Simulation summary

GAM run on InGa₃AsBi₃ (#38), (001) biaxial strain, ε = +1% finished: energy relative to the unstrained cell = 0.876 meV/atom, mean in-plane stress, positive in tension = 0.479 GPa
DFT (LDA) run on CaHfN2 (P4/nmm) finished: hole mass (harmonic mean over directions) = 0.580 m_e
HISS+SOC run on MgRuPdIn intermetallic (#216) finished: density of states within about 0.2 eV of the Fermi level = 0.272 states/eV per atom, mean Fermi velocity = 8.536 10⁵ m/s
hybrid DFT (HSE06) run on tin indium oxide Sn₃InO (#221) finished: formation energy = -0.12 eV/atom
HISS run on W3Mn (Cmmm) (remark: doubtful) finished: lowest optical phonon at the zone centre (negative if imaginary) = 81.70 cm⁻¹
hybrid DFT (HSE06) run on ordered Mg₀.₅Hg₀.₅I (#194) finished: calculated band gap = 3.38 eV
DFT (r2SCAN) run on ordered Mg₀.₅Cd₀.₅SiAs₂ (#82), [110] axis strained uniaxially by -2.4% finished: calculated smallest direct gap = 1.668 eV
DFT (r2SCAN) run on SbInSe₃ (#161) finished: lowest optical phonon at the zone centre (negative if imaginary) = 33.46 cm⁻¹
OFR2 run on manganese chromium boride MnCrB₂ (#38) finished: density of states within about 0.2 eV of the Fermi level = 0.598 states/eV per atom, mean Fermi velocity = 2.840 10⁵ m/s, spin polarisation near the Fermi level = 15.93 %, largest spin moment on one atom = 1.901 μB
DD-r²SCANH run on gallium niobium oxide GaNbO₄ (#18), using the AlNbO₄ cell parameters finished: calculated smallest direct gap = 4.369 eV
PET-OMat-S (machine-learned potential) run on gadolinium tantalum oxide GdTaO₄ (#13), sheared by +1.5% between the [010] and [100] axes finished: energy relative to the unstrained cell = 0.575 meV/atom, shear stress = 0.946 GPa
DFT (r2SCAN) run on ordered Si₀.₂₅Ge₀.₇₅O₂ (#81), (001) biaxial strain, ε = -2.4% finished: calculated band gap = 4.91 eV